Computed values

1. clean (110) surface of tungsten, reaction Hf(NMe2)4 → C8H23HfN4* + H* (by C-H scission; Hf(NMe2)4 = tetrakis(dimethylamido)hafnium) at a full inhibitor layer of diethyl sulfide (bound by Et2S → C2H5S* + C2H5*; 2.7 per nm²), 1.48 nm² supercell: r²SCAN+rVV10 (remark: the inhibitors move aside, over an unknown barrier) net Bader charge of the reacting W atom at the TS 0.24 e, net Bader charge of the reacting C atom at the TS 0.17 e, net Bader charge of the reacting H atom at the TS -0.19 e